{"formula": "Al5N4As", "sg": "I-4", "xc": "PET-MAD-S 1.6+D3(BJ) (machine-learned potential)", "lowest optical phonon at the zone centre (negative if imaginary) [cm⁻¹]": 211.7}
{"formula": "ordered Cd0.5Zn0.5S", "sg": "P3m1", "case": "+3% equibiaxial strain in (0001)", "xc": "Stillinger-Weber (force field)", "volume [Å³ per atom]": 23}
{"formula": "Fe-Mn-Ni compound Fe2MnNi", "sg": "P2/m", "xc": "r2SCAN", "remark": "not the ground state", "density of states within about 0.2 eV of the Fermi level [states/eV per atom]": 0.742, "mean Fermi velocity [10⁵ m/s]": 2.983, "spin polarisation near the Fermi level [%]": -57.04, "largest spin moment on one atom [μB]": 3.309}
{"formula": "Ti2CN", "sg": "P-3m1", "case": "using the Zr2CN cell parameters", "xc": "r2SCAN", "computed band gap [eV]": 0.0}